{"compound": "amorphous InGaZnO4 (cooled at 270 K/ps)", "system": "O atom (neighbours Ga at 1.92 Å (which has 5 O), Zn at 1.94 Å (4 O), Zn at 2.08 Å (5 O), In at 2.36 Å (6 O)), defect-free, quenched sample 7", "method": "HSE06 ΔSCF on r2SCAN geometries", "remark": "not checked against measurements; a learned potential made the glass", "ΔBE(O 1s) relative to the O mean in the defect-free film [eV]": -0.29}